First-principles data

| compound | space group | functional | result |
|---|---|---|---|
| tetragonal Pt<sub>2</sub>Si | - | DFT (r2SCAN) | bulk modulus 228 GPa |
| AlCr<sub>3</sub>B<sub>4</sub> | Pmmm, orthorhombic | DFT (r2SCAN) | density 5.38 g/cm³; energy above competing phases -4 meV/atom; cohesive energy 5.23 eV/atom; states at Fermi level 0.20 per eV per atom |
| SiNF | Pmn2<sub>1</sub>, orthorhombic | the RPA on formation and cohesion (on r2SCAN's orbitals) | cohesive energy by the RPA 5.40 eV per atom; formation energy by the RPA -2.08 eV per atom |
| NiCu<sub>2</sub>TeO<sub>6</sub> | I2<sub>1</sub>2<sub>1</sub>2<sub>1</sub>, orthorhombic | r2SCAN+U+rVV10 | bulk modulus 172 GPa |